Calculated properties

HSE06@PBE gives GeO8Si2Sn (Pmmm) (+2.4% [010] uniaxial strain, lateral dimensions fixed) a calculated minimum direct band gap of 4.032 eV.
HSE06@PBE predicts that half-Heusler lithium zinc phosphide has a calculated minimum direct band gap of 2.397 eV.
GGA-PBE predicts that hafnium silicate (P-4m2) has a calculated minimum direct band gap of 2.519 eV.
mBJ gives Li2TaNbO6 (Fm-3m) (at 2.5 GPa) a calculated minimum direct band gap of 3.073 eV.